Computed values

Q: What does DFT (r2SCAN) give for Sr2LaGaS5 (Pnma)?
A: The ΔEf is -2.00 eV atom⁻¹.

Task: estimate the the RPA on formation and cohesion (on r2SCAN's orbitals) result for VRuAs (F-43m) (remark: from grey As).
Answer: formation energy E_f at the RPA level -0.39 eV atom⁻¹

Task: estimate the r2SCAN+U result for TiGeO2 (P2/m).
Answer: density 4.06 g/cm^3, formation energy ΔEcp relative to the most competing phases 170 meV per atom and electronic density of states at the Fermi level N(EF) 0.05 per eV per atom

Q: What does r2SCAN+rVV10 give for NiFe2Se3 (P-1)?
A: The density is 5.74 g/cm^3, the formation energy ΔEcp relative to the most competing phases is 44 meV per atom and the cohesive energy is 4.13 eV atom⁻¹.

Task: estimate the DFT (r2SCAN) result for ZrTi2Mo2N5 (C2/m).
Answer: bulk modulus B 280 GPa

Task: estimate the r2SCAN+U result for MgGe2VO6 (R-3).
Answer: ΔEf -2.24 eV atom⁻¹

Q: What does DFT (r2SCAN) give for Ge3Si (Pmma)?
A: The atomic volume is 22.1 A^3/atom.

Q: What does DFT (r2SCAN) give for Ge (I4/mmm)?
A: The total magnetic moment per atom is 0.00 μB per atom.